wurtzite AlN, Hg substituting for Al (Hg_Al), charge 0, spin 1/2, about C3v symmetry, nucleus: N with 3 Al at 1.83 to 1.87 Å and 1 Hg at 2.16 Å, 3.54 Å from the atom with the most spin, mean of 3 alike; DD-PBE0 on HSE06 geometries; a_iso(¹⁴N): 0.83 MHz; ¹⁴N anisotropic hyperfine constant b (A∥ = a + 2b): 3.23 MHz; C_Q(¹⁴N): 2.06 MHz; site spin magnetisation (Voronoi-cell integration): 0.059 electrons